Calculated properties

Q: What does rev-vdW-DF2 give for H diffusion along the coincidence interface of Mo(110) with two sheets of graphene (cell matching 16:22, misorientation 6.2°, strain on graphene -0.1%/-2.6%) (remark: the same calculation in r2SCAN missed its lab check; an idealized interface)?
A: The energy of substitutional H relative to the lowest-energy H configuration there is 1.11 eV and the energy penalty for interstitial occupancy by H relative to its most stable state there is 0.00 eV.

Q: What does DFT-PBEsol give for hydrogen diffusion in the Mo lattice (remark: the same calculation in r2SCAN missed its lab check)?
A: The energy of substitutional H relative to the lowest-energy H configuration there is 1.92 eV and the energy penalty for interstitial occupancy by H relative to its most stable state there is 0.00 eV.

Q: What does DFT-PBEsol give for hydrogen diffusion in the W lattice (remark: the same calculation in r2SCAN missed its lab check)?
A: The energy of substitutional H relative to the lowest-energy H configuration there is 2.12 eV and the energy penalty for interstitial occupancy by H relative to its most stable state there is 0.00 eV.

Q: What does DFT (r2SCAN) give for hydrogen diffusion along the (10-12)[1-210] symmetric tilt grain boundary in hexagonal close-packed ruthenium (remark: this method missed its lab check)?
A: The energy of substitutional H relative to the lowest-energy H configuration there is 1.22 eV and the energy penalty for interstitial occupancy by H relative to its most stable state there is 0.00 eV.

Q: What does DFT (r2SCAN) give for diffusion of hydrogen along the Σ3 (112)[1-10] symmetrical tilt grain boundary in face-centered cubic copper (remark: this method missed its lab check)?
A: The energy of substitutional H relative to the lowest-energy H configuration there is 0.59 eV and the energy penalty for interstitial occupancy by H relative to its most stable state there is 0.00 eV.